[SCAN] NaCuC2 (No. 123): enthalpy of formation = 0.25 eV per atom
[HSE] NbRuO4 (No. 65): bulk elastic modulus = 262 GPa
[GGA-PBEsol] TiCo2Al3 (No. 123): density of states within about 0.2 eV of the Fermi energy = 0.520 states/eV per atom, G_VRH = 100.6 GPa, Young's modulus (Voigt–Reuss–Hill average) = 249.1 GPa, C11 = 282.5 GPa, C12 = 86.22 GPa, C13 = 121.6 GPa
[GGA-PBEsol] BaSrAlNbO6 (No. 216): cell volume per atom = 12.2 Å3/atom